{"formula": "(001)-oriented ordered Zr₀.₅Ti₀.₅O₂ surface", "sg": "P2₁", "case": "5.1 Å thin film", "xc": "PBEsol", "γ_surf [J m-2]": 2.3}
{"formula": "GeS₂Se₆Sn₃", "sg": "P3m1", "case": "neutral point defect Ge(S) (site 1 of 2), 36-atom supercell, referenced to the pure elements", "xc": "LDA", "remark": "doubtful: it includes the strain energy of another functional's geometry", "defect formation enthalpy ΔHf [eV]": 2.0}
{"formula": "CuHf₄Pd", "sg": "Cmmm", "xc": "r²SCAN", "a [Å]": 4.493, "b-axis length [Å]": 11.27, "cell length c [Å]": 4.493}
{"formula": "Fe₃Pt₃V₂", "sg": "C222", "xc": "PBEsol", "remark": "doubtful", "formation energy from the elements [eV per atom]": -0.4}